DFT results

The initial uptake of WF6 with no inhibitor on clean Mo(110) compared with amorphous SiO$_2$ with an OH density of 4.1 nm⁻² (precursor pressure of 10 Pa) was studied in transition-state theory on rev-vdW-DF2//r²SCAN+rVV10 (no better than guessing on published processes) (remark: this method missed its lab check on sticking probabilities; first steps on ideal surfaces, not a film's selectivity; one patch of a glass that a learned potential made; the limits are for a further step that takes 1 s or no time; the slab has a lower form; this approach missed its lab check on selectivity; uptake on Mo(110) may be too high), where its lower bound on log10(r$_{uptake}$ on Mo(110) / r$_{uptake}$ on SiO$_2$) at 550 °C equals 4.7 and its upper limit of the log10 uptake-rate ratio Mo(110)/SiO$_2$ at 550 °C equals 6.4.